KBaGaF₆ (space group P312) by r2SCAN => energy above the convex hull 72 meV atom⁻¹, E_coh 4.58 eV per atom, crystallographic density Dx 3.76 g/cm3